## splitting of CH₂C(C)C(CH₂)O* into co-products CH₂CO* and CH₂CC* on the (101̄1) face of ruthenium
rev-vdW-DF2 results
remark: this method missed its lab check
activation energy (Ea) relative to the adsorbed reactant state: 0.70 eV

## the reaction CCCCC* → CCCC* + C* on Mo(110)
optB88-vdW//rev-vdW-DF2 results
remark: the same calculation in rev-vdW-DF2 missed its lab check
activation energy (Ea) relative to the adsorbed reactant state: 0.84 eV